Simulation summary

We ran ωB97M-V/SMD//B3LYP-D4 on the second intermediate in the aqueous cleavage of the Si-Ge bond of Si(GeH3)F2-GeH3 (a cluster model of SiGe) by HF (3 further explicit waters, etchant at 1 mol/L, associative path; at this point: with the bond broken and a new group on the center) and found that its intrinsic atomic orbital charge on the central Si is 1.69 e and its intrinsic atomic orbital charge on the leaving Ge is -0.36 e.

We ran ωB97M-V/SMD//B3LYP-D4 on the fourth transition state in the aqueous cleavage of the Si-Ge bond of Si(OSiH3)(GeH3)2-GeH3 (a cluster model of SiGe under its native oxide) by HF2⁻ (3 further explicit waters, etchant at 1 mol/L, associative path; at this point: 2 H transfers) and found that its intrinsic atomic orbital charge on the central Si is 1.24 e and its intrinsic atomic orbital charge on the leaving Ge is -0.30 e.

When the second intermediate in the aqueous cleavage of the Si-Ge bond of Si(OSiH3)3-GeH3 (a cluster model of SiGe under its native oxide) by OH⁻ (3 further explicit waters, etchant at 1 mol/L, associative path; at this point: with the bond broken and a new group on the center) is calculated with ωB97M-V/SMD//B3LYP-D4, the intrinsic atomic orbital charge on the central Si is 1.94 e and the intrinsic atomic orbital charge on the leaving Ge is -0.42 e.

When the third transition state in the aqueous cleavage of the Si-Si bond of Si(OSiH3)(SiH3)(OH)-SiH3 (a cluster model of silicon with oxygen) by HF2⁻ (3 further explicit waters, etchant at 1 mol/L, associative path; at this point: H transfer) is calculated with ωB97M-V/SMD//B3LYP-D4, the intrinsic atomic orbital charge on the central Si is 1.58 e and the intrinsic atomic orbital charge on the leaving Si is -0.16 e.

We ran ωB97M-V/SMD//B3LYP-D4 on the second intermediate in the aqueous cleavage of the Si-Si bond of SiH2(OH)-Si(SiH3)(GeH3)2 (a cluster model of SiGe) by F⁻ (3 further explicit waters, etchant at 1 mol/L, associative path; at this point: with the bond broken and a new group on the center) and found that its intrinsic atomic orbital charge on the central Si is 1.44 e, its intrinsic atomic orbital charge on the leaving Si is -0.42 e and its Si-F Wiberg bond order (new bond) is 0.60.

When the third intermediate in the aqueous cleavage of the Si-Si bond of Si(OH)3-SiH3 (a cluster model of silicon) by HF2⁻ with NH4⁺ (3 further explicit waters, etchant at 1 mol/L, its parts already together, associative path; at this point: with the bond broken and a new group on the center) is calculated with ωB97M-V/SMD//B3LYP-D4, the intrinsic atomic orbital charge on the central Si is 1.96 e and the intrinsic atomic orbital charge on the leaving Si is -0.26 e.

When the second intermediate in the aqueous cleavage of the Si-Si bond of Si(SiH3)2(OH)-SiH3 (a cluster model of silicon) by water (helped by NH3) (3 further explicit waters, etchant at 1 mol/L, associative path; at this point: with the bond broken and a new group on the center) is calculated with ωB97M-V/SMD//B3LYP-D4, the intrinsic atomic orbital charge on the central Si is 1.02 e and the intrinsic atomic orbital charge on the leaving Si is -0.24 e.

We ran ωB97M-V/SMD//B3LYP-D4 on the second intermediate in the aqueous cleavage of the Si-As bond of Si(OH)3-AsH2 (a cluster model of arsenic-doped silicon) by HF2⁻ (3 further explicit waters, etchant at 1 mol/L, associative path; at this point: with the bond broken and a new group on the center) and found that its intrinsic atomic orbital charge on the central Si is 1.99 e, its intrinsic atomic orbital charge on the leaving As is -0.60 e and its Si-F Wiberg bond order (new bond) is 0.61.

We ran ωB97M-V/SMD//B3LYP-D4 on the intermediate in the aqueous cleavage of the Si-Si bond of SiF-Si across the dimer of a nine-atom cage cut from Si(100) and capped with H (a cluster model of silicon) by water (3 further explicit waters, in pure water, direct path with no adduct; at this point: with the bond broken and a new group on the center) and found that its intrinsic atomic orbital charge on the central Si is 1.13 e, its intrinsic atomic orbital charge on the leaving Si is -0.43 e and its Si-O Wiberg bond order (new bond) is 0.71.

When the third transition state in the aqueous cleavage of the Si-Si bond of Si(OH)F-Si on an edge of a ten-atom cage cut from silicon and capped with H, as on a (100) face (a cluster model of silicon) by F⁻ (3 further explicit waters, etchant at 1 mol/L, associative path; at this point: H transfer) is calculated with ωB97M-V/SMD//B3LYP-D4, the intrinsic atomic orbital charge on the central Si is 1.65 e and the intrinsic atomic orbital charge on the leaving Si is -0.25 e.

We ran ωB97M-V/SMD//B3LYP-D4 on the third intermediate in the aqueous cleavage of the Si-Si bond of SiH(NH2)2-SiH3 (a cluster model of silicon-rich nitride) by HF2⁻ (3 further explicit waters, etchant at 1 mol/L, associative path; at this point: with the bond broken and a new group on the center) and found that its intrinsic atomic orbital charge on the central Si is 1.66 e and its intrinsic atomic orbital charge on the leaving Si is -0.31 e.

When the second intermediate in the aqueous cleavage of the Si-Si bond of Si(SiH3)(OH)F-SiH3 (a cluster model of silicon) by HF (3 further explicit waters, etchant at 1 mol/L, associative path; at this point: with the bond broken and a new group on the center) is calculated with ωB97M-V/SMD//B3LYP-D4, the intrinsic atomic orbital charge on the central Si is 1.62 e and the intrinsic atomic orbital charge on the leaving Si is -0.22 e.